{"formula": "Ba3Ge2", "sg": "P43212", "case": "(100) surface, 9.4 Å film", "xc": "DFT (PBEsol)", "workfunction [eV]": 2.3}
{"formula": "Y3Ti3Al2C2", "sg": "Cmm2", "xc": "r2SCAN meta-GGA", "density of states N(E) averaged over approximately EF ± 0.4 eV [states/eV per atom]": 0.639}
{"formula": "Re1 Te2", "sg": "Pa-3", "case": "(001) surface plane, 9.8 Å slab", "xc": "optB88-vdW", "remark": "doubtful: it includes the strain energy of another functional's geometry", "E_surf [J m-2]": 0.8}
{"formula": "cotunnite-type CaH2", "sg": "Pnma", "case": "(010) surface, 7.1 Å film", "xc": "r2SCAN+D3(BJ)", "valence band maximum below the vacuum level [eV]": 4.6}
{"formula": "Al4 Ti1 W1", "sg": "Fdd2", "xc": "DFT (PBEsol)", "density of states N(E) averaged over approximately EF ± 0.4 eV [states/eV per atom]": 0.595}
{"formula": "cubic SnP", "xc": "r2SCAN+D3(BJ)-ATM+SOC", "remark": "doubtful", "density of states N(E) averaged over approximately EF ± 0.4 eV [states/eV per atom]": 0.309}
{"formula": "Nb1 S2", "sg": "P42/mnm", "case": "(001) surface plane, 4.9 Å slab", "xc": "vdW-DF-C09", "density of states N(E) averaged over approximately EF ± 0.2 eV [states/eV per atom]": 0.471}
{"formula": "W2MoSi6", "sg": "Fmmm", "case": "(100) surface, 4.6 Å film", "xc": "DFT (PBE)", "workfunction [eV]": 4.6}
{"formula": "Co3RuSi8", "sg": "Pm-3m", "xc": "GFN1-xTB (tight binding)", "volume per atom [Å3/atom]": 14}
{"formula": "Hf2Se3S", "sg": "P-3m1", "xc": "SevenNet-l3i5+D3(BJ) (machine-learned potential)", "formation energy per atom [eV/atom]": -1.4}
{"formula": "Ge3 Si3 V1 W2", "sg": "Cm", "case": "aluminum dopant on a silicon site (next to 2 Ge, 3 Si, 2 V and 3 W), on 1 of 9 sublattice sites", "xc": "DFT (PBE)", "remark": "doubtful: it includes the strain energy of another functional's geometry", "energy of substitution [eV]": 0.1}
{"formula": "Na3AlP2", "sg": "C2/c", "case": "neutral Na interstitial, 24-atom cell, from the pure elements", "xc": "DFT (PBE)", "remark": "doubtful: it includes the strain energy of another functional's geometry", "E_f [eV]": 1.2}
{"formula": "S4 Ti3", "sg": "P63/m", "case": "(0001) surface plane, 6.7 Å slab", "xc": "DFT (PBEsol)", "mean nearest-neighbor separation [Å]": 2.328, "z_max − z_min of the slab's atomic positions [Å]": 5.806, "minimum interatomic distance [Å]": 2.290}
{"formula": "Nb1 Si6 Ta2", "sg": "C222", "xc": "DFT (PBEsol)", "volume per atom [Å3/atom]": 14}
{"formula": "O4 Si1 Sn1", "sg": "C2221", "xc": "DFT (PBEsol)", "conduction-band effective mass [m_0]": 0.55}
{"formula": "C2Si", "sg": "P3m1", "case": "(11-20) surface, 5.9 Å film", "xc": "WC", "EA [eV]": 4.7}
{"formula": "Ge5 Si6 Sn1", "sg": "P1", "case": "oxygen dopant on a germanium site (next to 3 Ge and 1 Si), on 1 of 10 sublattice sites", "xc": "DFT (PBE)", "calculated largest energy gap near the Fermi level [eV]": 0.245, "calculated energy gap between occupied and unoccupied states [eV]": 0.245}
{"formula": "Ti4GeSi7", "sg": "C2", "case": "Hf substituting for Ti (next to 10 Si), 8.33% Hf", "xc": "r2SCAN meta-GGA", "cell length a [Å]": 4.839, "unit-cell edge length b [Å]": 8.315, "unit-cell edge length c [Å]": 8.586, "average nearest-neighbor distance at the 10-coordinate dopant site [Å]": 2.741, "ΔV/V (per-atom volumes) [%]": 1.309}
{"formula": "Hf1 N2 Ta1", "sg": "P-6m2", "case": "(11-20) surface plane, 6.1 Å slab", "xc": "vdW-DF2", "remark": "doubtful: it includes the strain energy of another functional's geometry", "E_surf [J m-2]": 2.0}
{"formula": "Al2 Ni1 Ta1", "sg": "I-4m2", "case": "(100) surface plane, 3.8 Å slab", "xc": "DFT (PBE)", "remark": "doubtful: it includes the strain energy of another functional's geometry", "E_surf [J m-2]": 1.7}
{"formula": "Ge1 Si1 Sn1", "sg": "P3m1", "case": "(11-20) surface plane, H-terminated 4.2 Å slab", "xc": "DFT (PBE)", "remark": "doubtful: it includes the strain energy of another functional's geometry", "surface formation energy with respect to the bulk and H2 molecules [J m-2]": 0.152}
{"formula": "Cu1 O1 Te1 Y1", "sg": "P3m1", "case": "(11-20) surface plane, 8.0 Å slab", "xc": "PBE+U", "calculated minimum direct energy gap [eV]": 1.863}
{"formula": "TiMo2CrB4", "sg": "Amm2", "case": "neutral Mo vacancy, 24-atom cell, from the pure elements", "xc": "DFT (PBE)", "E_f [eV]": 3.4}
{"formula": "Al2 Ga1 Sb3", "sg": "P3m1", "case": "(11-20) surface plane, 6.5 Å slab", "xc": "DFT (PBEsol)", "remark": "doubtful", "workfunction [eV]": 4.9}